DFT results

Crystal; System; Functional; Remark; Enthalpy change from the free reactants at 298 K [kJ/mol]
reactant-side complex (gas-phase insertion, SiH3N(CH3)2 + SiF2 → CH3N(CH3)SiH2SiHF2); S = 0; PW6B95-D3(BJ)//ωB97X-D3(BJ); not checked against measurements; -69.4